Computed values

orthorhombic K₂PdO₂ (Cmc2₁, no. 36); MS-B86bl; reciprocal of the direction-averaged inverse hole effective mass: 2.599 m0
rhombohedral ZrSn₃S₅Se₃ (R3m, no. 160); r²SCAN; reciprocal of the direction-averaged inverse hole effective mass: 0.508 m0